Simulation summary

We ran r2SCAN ΔSCF on r2SCAN+rVV10 geometries on a surface Ta atom (bonded to 5 N, and to Cl of the adsorbate; 0.7 Å below the adsorbate-free surface's top heavy atom) beside reacted MoOCl4 (split into Cl4Mo (on N and Ta) and O (on Ta)) on distorted cubic TaN(100) without adsorbates (θ = 0.65 nm⁻²) (remark: its lab check passed, but had no case like this; the thin slab distorts; the surface is metastable, as it has a lower form; the slab is probably too thin, so it may be 0.4 eV off; its calibration, in a metal, may not carry over; other products may be lower) and found that its core-level Ta 4f7/2 binding energy (from the Fermi level, calibrated to one measured line) is 24.02 eV.

When a surface Ta atom (bonded to H and 10 Ta, and to N of the adsorbate; 0.1 Å above the adsorbate-free surface's top heavy atom) beside the adsorbed product of the step NH2* → NH* + H* (earlier: NH2 is adsorbed alone) on clean Ta(110) surface (θ = 0.81 nm⁻²) is calculated with r2SCAN ΔSCF on r2SCAN+rVV10 geometries (remark: the product may have lower forms), the core-level Ta 4f7/2 binding energy (from the Fermi level, calibrated to one measured line) is 22.21 eV, the core-level Ta 4f7/2 binding-energy shift (relative to the substrate's own line) is 0.64 eV, the initial-state part of the Ta 4f7/2 shift (relative to the substrate's own line) is 0.76 eV and the final-state (screening) part of the Ta 4f7/2 shift (relative to the substrate's own line) is -0.12 eV.